{"formula": "K2 Li1 Na1 Te4 Zn2", "sg": "C222, orthorhombic", "xc": "WC", "computed smallest direct gap [eV]": 1.432}
{"formula": "In1 Lu1 O7 Si2", "sg": "C2, monoclinic", "xc": "GGA-PBEsol", "lowest optical phonon at the zone centre (negative if imaginary) [cm⁻¹]": 96.21, "mean electronic relative permittivity": 3.427, "long-wavelength refractive index (mean over directions)": 1.851}
{"formula": "CaAg2S2", "sg": "P-3m1", "xc": "r²SCAN", "volume [Å³/atom]": 20.7}
{"formula": "Ba2 In2 O6 Sr1", "sg": "C2/m, monoclinic", "xc": "r2SCANh", "computed smallest direct gap [eV]": 2.925}
{"formula": "Ag1 Cr2 O8 Sc1", "sg": "I-4m2, tetragonal", "xc": "r²SCAN", "hole mass (harmonic mean over directions) [m_e]": 2.243}
{"formula": "In1 Sn1 Zn4 Zr6", "sg": "I4/mmm, tetragonal", "xc": "HSE", "formation energy [eV/atom]": -0.31}
{"formula": "H6 Li2 Mg1 Zn1", "sg": "R3, rhombohedral", "case": "at 6 GPa", "xc": "r²SCAN", "lattice constant a [Å]": 4.683, "lattice constant c [Å]": 12.55, "density [g/cm³]": 2.291, "mean distance to the nearest neighbour [Å]": 1.788, "shortest distance from Li to its first shell of neighbours [Å]": 1.809, "longest distance from Li to its first shell of neighbours [Å]": 1.974}
{"formula": "ditungsten boride", "sg": "I4/mcm, tetragonal", "case": "+1.5% uniaxial strain along [100]", "xc": "GGA-PBEsol", "lowest optical phonon at the zone centre (negative if imaginary) [cm⁻¹]": -65.93}
{"formula": "indium phosphide", "case": "+1.8% shear strain between [001] and [110]", "xc": "MACE-MPA-0 (machine-learned potential)", "energy relative to the unstrained cell [meV/atom]": 1.047, "shear stress [GPa]": 0.696}
{"formula": "Hf1 N2 Nb1", "sg": "Pmm2, orthorhombic", "xc": "r²SCAN", "formation energy [eV/atom]": -1.39}
{"formula": "Al1 Pd2 Sr1 Ti1", "sg": "I-4m2, tetragonal", "case": "on the lattice of SrScPd2Al", "xc": "DFT-LDA", "density of states within about 0.2 eV of the Fermi level [states/eV per atom]": 1.223}
{"formula": "Cu2 Pt1 Rh1", "sg": "Fm-3m, cubic", "xc": "GGA-PBEsol", "lowest optical phonon at the zone centre (negative if imaginary) [cm⁻¹]": 137.2}
{"formula": "Rb1 S2 Y1", "sg": "R3m, rhombohedral", "xc": "r²SCAN", "lowest optical phonon at the zone centre (negative if imaginary) [cm⁻¹]": 72.16, "mean lattice thermal conductivity at 300 K [W/(m K)]": 4.309, "lattice thermal conductivity across the c axis at 300 K [W/(m K)]": 5.231, "lattice thermal conductivity along the c axis at 300 K [W/(m K)]": 2.466, "mean lattice thermal conductivity at 300 K with a single isotope of each element [W/(m K)]": 4.348}
{"formula": "H2 Rb2 Se1", "sg": "C2/c, monoclinic", "xc": "SevenNet-l3i5+D3(BJ) (machine-learned potential)", "lowest optical phonon at the zone centre (negative if imaginary) [cm⁻¹]": -192.3}
{"formula": "Cr1 Hf1 Pt4", "sg": "Pmmm, orthorhombic", "xc": "r²SCAN", "remark": "not the ground state; doubtful", "volume [Å³/atom]": 15.8}
{"formula": "Cu2 In2 Y1 Zr1", "sg": "P-6m2, hexagonal", "xc": "GGA-PBEsol", "volume [Å³/atom]": 19.8}